Simulation summary

TeSe<sub>2</sub>O<sub>6</sub> (P2<sub>1</sub>/c) | MS2 (remark: doubtful: it includes the strain energy of another functional's geometry) | formation energy from the elements: -0.78 eV/atom